Calculated properties

Ge substituted at the Ta position in non-crystalline Ta₅₀N₃₂O₁₈, mean over sites
functional: r2SCAN
remark: not checked against measurements; a learned potential made the glass
substitution energy relative to bulk Ge and bulk Ta: 1.78 eV

TaN (space group P-6m2), Sn on Ta's site, rich limits set by the pure elements or spontaneous vacancies, ignoring other compounds
functional: PBEsol on r2SCAN geometries
remark: not checked against measurements
solution energy of Sn under Ta-rich conditions, relative to bulk Sn: 5.12 eV
solution energy of Sn under N-rich conditions, relative to bulk Sn: 2.45 eV